{"formula": "tetragonal ScZrTi2P2(100)", "sg": "I4mm", "case": "3.7 Å film", "xc": "r²SCAN", "calculated band gap [eV]": 0.00}
{"formula": "hexagonal FrCoF3", "sg": "P63/mmc", "xc": "r²SCAN", "a-axis length [Å]": 6.376, "c-axis lattice parameter [Å]": 5.351}